First-principles data

tetragonal Tl₂MgSnTe₄ (I4̄2m), temperature: 300
functional: r2SCAN+rVV10
phonon thermal conductivity along the c axis at room temperature from r2SCAN Boltzmann transport calculations: 0.57 W/m-K

tetragonal ordered Cd₀.₅Zn₀.₅Se (P4̄m2), temperature: 300
functional: DFT (r2SCAN)
phonon thermal conductivity along the c axis at room temperature from r2SCAN Boltzmann transport calculations: 6.62 W/m-K

WFeGe (F-43m), temperature: 300
functional: r2SCAN+rVV10
phonon thermal conductivity along the c axis at room temperature from r2SCAN Boltzmann transport calculations: 36.13 W/m-K
ΔκL/κL from natural to isotopically pure composition (r2SCAN+vdW, 300 K): 5.0 %

rhombohedral KTl₆In₇S₁₄ (R3̄), temperature: 300
functional: DFT (r2SCAN)
phonon thermal conductivity along the c axis at room temperature from r2SCAN Boltzmann transport calculations: 0.61 W/m-K

tetragonal ordered BeTe₀.₅Se₀.₅ (I4̄2d), temperature: 300
functional: r2SCAN+rVV10
phonon thermal conductivity along the c axis at room temperature from r2SCAN Boltzmann transport calculations: 44.70 W/m-K

tetragonal BaGe₂Te₅ (I4̄2d), temperature: 300
functional: r2SCAN+rVV10
phonon thermal conductivity along the c axis at room temperature from r2SCAN Boltzmann transport calculations: 0.18 W/m-K

Zn2GeS4 (I-42m), temperature: 300
functional: DFT (r2SCAN)
phonon thermal conductivity along the c axis at room temperature from r2SCAN Boltzmann transport calculations: 16.68 W/m-K

monoclinic silver plumbite (C2/c), temperature: 300
functional: DFT (r2SCAN)
phonon thermal conductivity along the c axis at room temperature from r2SCAN Boltzmann transport calculations: 2.34 W/m-K

monoclinic Cs₃AlSb₂ (P2₁/c), temperature: 300
functional: r2SCAN+rVV10
phonon thermal conductivity along the c axis at room temperature from r2SCAN Boltzmann transport calculations: 0.26 W/m-K

tetragonal LaBiTh₂O₄ (P4/nmm), temperature: 300
functional: DFT (r2SCAN)
phonon thermal conductivity along the c axis at room temperature from r2SCAN Boltzmann transport calculations: 2.43 W/m-K

wurtzite beryllium oxide (P6₃mc), temperature: 300
functional: DFT (r2SCAN)
phonon thermal conductivity along the c axis at room temperature from r2SCAN Boltzmann transport calculations: 376.59 W/m-K
measured: thermal conductivity 2.5 W/(cm K) (approximate)

trigonal LuBeAsTe (P3m1), temperature: 300
functional: DFT (r2SCAN)
phonon thermal conductivity along the c axis at room temperature from r2SCAN Boltzmann transport calculations: 8.21 W/m-K